Simulation summary

Q: What does r2SCAN meta-GGA give for SnTeZr6 (Pm-3, no. 200)?
A: The σ_abs/V for a small spherical nanoparticle in water at λ = 400–700 nm is 16 μm²/μm³ and the σ_abs/V for a small spherical nanoparticle in water at λ = 700–1350 nm is 5.3 μm²/μm³.